| Crystal | Symmetry | Method | Remark | Result | expt. |
|---|---|---|---|---|---|
| ReTiF$_8$ | No. 65 | DFT-r2SCAN | - | maximum local moment m$_{max}$ 1.34 μ_B; magnetization 0.00 T; FM stabilisation energy against the most favourable competing order -17 meV per magnetic atom | - |
| MnNiTl$_2$O$_6$ | No. 14 | DFT-PBE | - | maximum local moment m$_{max}$ 2.45 μ_B; magnetization 0.00 T; FM stabilisation energy against the most favourable competing order -10 meV per magnetic atom | - |
| CuCl4 | P-1 | r2SCAN+rVV10 | - | maximum local moment m$_{max}$ 0.55 μ_B; magnetization 0.00 T; FM stabilisation energy against the most favourable competing order -3 meV per magnetic atom | - |
| VMnKO$_4$ | No. 82 | r2SCAN+U | - | maximum local moment m$_{max}$ 3.94 μ_B; magnetization 0.00 T; FM stabilisation energy against the most favourable competing order -8 meV per magnetic atom | - |
| Mn$_2$CaO$_4$ | No. 141 | r2SCAN+U | - | maximum local moment m$_{max}$ 3.34 μ_B; magnetization 0.00 T; FM stabilisation energy against the most favourable competing order -39.6 meV per magnetic atom | Mn2CaO4 (orthorhombic, Pbcm): ordered moment = 3.6 μB (for Mn, 4.2 K) |
| WTiEu$_2$O$_6$ | No. 225 | DFT-r2SCAN | the magnetic order is undecided | maximum local moment m$_{max}$ 6.78 μ_B; magnetization 1.31 T; absolute spin polarisation at the Fermi level 16 %; FM stabilisation energy against the most favourable competing order -4 meV per magnetic atom | - |
| UMn2P2 | #139 | DFT-PBE | - | maximum local moment m$_{max}$ 1.16 μ_B; magnetization 0.00 T; absolute spin polarisation at the Fermi level 0.0 % | - |
| MnNiLi$_2$O$_4$ | No. 3 | r2SCAN+U | - | maximum local moment m$_{max}$ 2.72 μ_B; magnetization 0.52 T; FM stabilisation energy against the most favourable competing order -15 meV per magnetic atom | - |
| MoFeCl$_6$ | No. 9 | r2SCAN+rVV10 | - | maximum local moment m$_{max}$ 3.88 μ_B; magnetization 0.13 T; FM stabilisation energy against the most favourable competing order -130 meV per magnetic atom | - |
| Ga$_2$Ru$_9$Lu$_3$B$_4$ | No. 191 | DFT-r2SCAN | - | maximum local moment m$_{max}$ 0.39 μ_B; magnetization 0.16 T; absolute spin polarisation at the Fermi level 23 %; FM stabilisation energy against the most favourable competing order 0.0 meV per magnetic atom | - |
| Cr$_2$GeO$_5$ | No. 2 | DFT-r2SCAN | - | maximum local moment m$_{max}$ 2.39 μ_B; magnetization 0.00 T; FM stabilisation energy against the most favourable competing order -40 meV per magnetic atom | - |
| LiMnCr3S6 | C2 | DFT-r2SCAN | - | maximum local moment m$_{max}$ 4.31 μ_B; magnetization 0.86 T; FM stabilisation energy against the most favourable competing order 3 meV per magnetic atom | - |
| RbCo2F6 | F-43m | DFT-HSE06 | - | maximum local moment m$_{max}$ 3.22 μ_B; magnetization 0.00 T | - |
| AgWF8 | P21/m | r2SCAN+U | - | maximum local moment m$_{max}$ 0.49 μ_B; magnetization 0.00 T | - |
| Fe$_2$Fr$_7$Cl$_{11}$ | No. 12 | r2SCAN+U+rVV10 | - | maximum local moment m$_{max}$ 3.55 μ_B; magnetization 0.00 T; FM stabilisation energy against the most favourable competing order -3.3 meV per magnetic atom | - |
| RhEuH$_2$ | No. 123 | DFT-r2SCAN | - | maximum local moment m$_{max}$ 6.66 μ_B; magnetization 1.61 T; absolute spin polarisation at the Fermi level 76 %; FM stabilisation energy against the most favourable competing order 14 meV per magnetic atom | - |